compound; symmetry; case; functional; remark; result
amorphous HfO2 with 6.7 OH per nm²; -; "surface Hf atom (bonded to 6 O, and to N of the adsorbate; 3.2 Å below the adsorbate-free surface's top heavy atom) beside intact adsorbed SiH2(NMe2)2, coverage 0.84 per nm²"; r²SCAN on r²SCAN+rVV10 geometries; one small patch, and a learned potential made the glass; "ground-state q_Bader(Hf) 2.62 e; final-state partial charge on Hf from Bader analysis, including the charge of the core hole 2.75 e"
A-La₂O₃; -; complex formed by an Y atom occupying a La lattice site and a Hf atom occupying a La lattice site, charge +1, on the O site with 4 La at 2.37 to 2.45 Å, atom: Hf with 6 O at 2.10 to 2.17 Å, part of the defect; r2SCAN; -; Hf Bader charge q (ground state) 2.60 e
TaN; P6̄m2; vacancy-assisted Hf migration, on Ta's site, paired with a vacancy of Ta; r2SCAN; -; "Bader charge of Hf in the lowest-energy configuration 1.95 e; Hf magnetic moment in the lowest-energy configuration 0.03 μ_B; relaxation volume in the lowest-energy state -2.0 Å^3; nearest hafnium-nitrogen separation in the lowest-energy state 2.21 Å; nearest hafnium-tantalum separation in the lowest-energy state 2.85 Å"